First-principles data

We ran r2SCAN on ScGe2 (Cmcm) and found that its r2SCAN logarithmically averaged phonon energy ħω_log is 16.7 meV, its r2SCAN London penetration depth λL in the clean limit is 43 nm, its ξ_clean (r²SCAN) is 582 nm, its relative width of the superconducting gap distribution on the Fermi surface (r2SCAN functional) is 43 % and its λ⟨ω²⟩ (r2SCAN) is 186 meV².

We ran r2SCAN on LuNb2B4 (Immm) and found that its r2SCAN logarithmically averaged phonon energy ħω_log is 36.8 meV and its λ⟨ω²⟩ (r2SCAN) is 612 meV².

We ran r2SCAN on La3S4 (I-43d) and found that its r2SCAN logarithmically averaged phonon energy ħω_log is 11.7 meV, its r2SCAN London penetration depth λL in the clean limit is 151 nm, its ξ_clean (r²SCAN) is 5 nm, its relative width of the superconducting gap distribution on the Fermi surface (r2SCAN functional) is 14 % and its λ⟨ω²⟩ (r2SCAN) is 360 meV².

When Sc2WC2 (C2/c, #15) is calculated with r2SCAN, the r2SCAN logarithmically averaged phonon energy ħω_log is 34.2 meV, the r2SCAN London penetration depth λL in the clean limit is 74 nm, the ξ_clean (r²SCAN) is 2621 nm and the λ⟨ω²⟩ (r2SCAN) is 754 meV².

We ran r2SCAN on AuSb3 (R-3m) and found that its r2SCAN logarithmically averaged phonon energy ħω_log is 8.0 meV, its r2SCAN London penetration depth λL in the clean limit is 32 nm, its ξ_clean (r²SCAN) is 134 nm, its relative width of the superconducting gap distribution on the Fermi surface (r2SCAN functional) is 32 % and its λ⟨ω²⟩ (r2SCAN) is 92 meV².

We ran r2SCAN on TiNb2C3 (C2/m) and found that its r2SCAN logarithmically averaged phonon energy ħω_log is 33.2 meV, its r2SCAN London penetration depth λL in the clean limit is 44 nm, its ξ_clean (r²SCAN) is 67 nm, its relative width of the superconducting gap distribution on the Fermi surface (r2SCAN functional) is 29 % and its λ⟨ω²⟩ (r2SCAN) is 1349 meV².

We ran r2SCAN on ScZr4N4 (C2/m, #12) and found that its r2SCAN logarithmically averaged phonon energy ħω_log is 29.1 meV, its London magnetic penetration depth of the defect-free crystal is 65 nm, its ξ_clean (r²SCAN) is 68 nm, its relative width of the superconducting gap distribution on the Fermi surface (r2SCAN functional) is 44 % and its λ⟨ω²⟩ (r2SCAN) is 917 meV².

When Mg4Pt2GaGe (P-6m2) is calculated with r2SCAN, the r2SCAN logarithmically averaged phonon energy ħω_log is 14.3 meV and the λ⟨ω²⟩ (r2SCAN) is 76 meV².

When Ba3Ga2Al3 (P63/mmc) is calculated with r2SCAN, the r2SCAN logarithmically averaged phonon energy ħω_log is 11.6 meV, the r2SCAN London penetration depth λL in the clean limit is 93 nm, the ξ_clean (r²SCAN) is 177 nm, the relative width of the superconducting gap distribution on the Fermi surface (r2SCAN functional) is 22 % and the λ⟨ω²⟩ (r2SCAN) is 160 meV².

We ran r2SCAN on L21-Ni2TiAl and found that its r2SCAN logarithmically averaged phonon energy ħω_log is 14.1 meV, its r2SCAN London penetration depth λL in the clean limit is 58 nm, its ξ_clean (r²SCAN) is 101 nm, its relative width of the superconducting gap distribution on the Fermi surface (r2SCAN functional) is 57 % and its λ⟨ω²⟩ (r2SCAN) is 184 meV².

We ran r2SCAN on A15 V3As (Pm-3n, #223) and found that its r2SCAN logarithmically averaged phonon energy ħω_log is 29.0 meV, its r2SCAN London penetration depth λL in the clean limit is 103 nm, its ξ_clean (r²SCAN) is 406 nm and its λ⟨ω²⟩ (r2SCAN) is 383 meV².

We ran r2SCAN on ScHf2Sn (Cmcm, #63) and found that its r2SCAN logarithmically averaged phonon energy ħω_log is 13.6 meV and its λ⟨ω²⟩ (r2SCAN) is 90 meV².

When LaMgNi2Ge2 (P-3m1) is calculated with r2SCAN, the r2SCAN logarithmically averaged phonon energy ħω_log is 8.6 meV, the r2SCAN London penetration depth λL in the clean limit is 64 nm, the ξ_clean (r²SCAN) is 40 nm, the relative width of the superconducting gap distribution on the Fermi surface (r2SCAN functional) is 109 % and the λ⟨ω²⟩ (r2SCAN) is 144 meV².

When alpha-WC is calculated with r2SCAN, the r2SCAN logarithmically averaged phonon energy ħω_log is 42.5 meV and the λ⟨ω²⟩ (r2SCAN) is 542 meV².

We ran r2SCAN on Hf4PdAg (P4/mmm, #123) and found that its r2SCAN logarithmically averaged phonon energy ħω_log is 9.6 meV, its r2SCAN London penetration depth λL in the clean limit is 67 nm, its ξ_clean (r²SCAN) is 326 nm, its relative width of the superconducting gap distribution on the Fermi surface (r2SCAN functional) is 152 % and its λ⟨ω²⟩ (r2SCAN) is 73 meV².

When ScBC (Cmcm, #63) is calculated with r2SCAN, the r2SCAN logarithmically averaged phonon energy ħω_log is 45.3 meV and the λ⟨ω²⟩ (r2SCAN) is 1097 meV².